Calculated properties

- CoNiSi (Pnma), (110) surface, 8.8 Å film: HSE03 density of states within about 0.2 eV of the Fermi energy 0.257 states/eV per atom, spin polarisation of the electronic states near the Fermi level 3.07 %, maximum atom-resolved spin moment 1.771 μB
- Sr5AgO6 (010) (#12), 10.5 Å thin film: PBEsol density of states within about 0.2 eV of the Fermi energy 0.394 states/eV per atom
- YSc2N (11-20) (#166), 4.9 Å thin film: r2SCAN+D3(BJ)+SOC density of states within about 0.2 eV of the Fermi energy 1.201 states/eV per atom
- Y5PdCu4 (P4/mmm), (110) surface, 4.9 Å film: HSE06 (remark: doubtful) density of states within about 0.2 eV of the Fermi energy 0.766 states/eV per atom